* SrLa2WO7 (Cmcm): HSE06 ΔHf -3.0 eV per atom
* Na4Cu6Cd2As4S13 (2 1 1) (I-42m): r²SCAN (remark: may be polar) surface energy per unit area 0.4 J/m2
* RbCuSc2Zr2F16 (P-1): HSE06 ΔHf -3.7 eV per atom
* rock-salt ScAs (Fm-3m): r²SCAN ΔHf -1.6 eV per atom [observed: formation enthalpy = -268 kJ/mol (298 K)]